DFT results

Crystal; Space group; Functional; Result
tetragonal AgPt2V; No. 123; r2SCAN meta-GGA; "second-order elastic constant C11 338 GPa; second-order elastic constant C12 88.8 GPa; second-order elastic constant C13 131 GPa; second-order elastic constant C33 242 GPa; second-order elastic constant C44 74.2 GPa; second-order elastic constant C66 44.8 GPa"
monoclinic Rh2Na2GeO6; No. 12; r2SCAN meta-GGA; "mean Na Bader volume 8.0 Å3; mean Rh Bader volume 12.3 Å3; mean Ge Bader volume 6.7 Å3; mean O Bader volume 13.0 Å3"
C17H19IrOS; P-1; r2SCAN+rVV10; energy separation between the two highest valence bands 0.29 eV
rhombohedral Zn3Mg3Sc2; No. 160; r2SCAN meta-GGA; "lightness in the CIE L*a*b* color space 77; CIELAB a* (+ red, − green) 1; CIE 1976 b* coordinate 2; CIELAB chroma C* 2"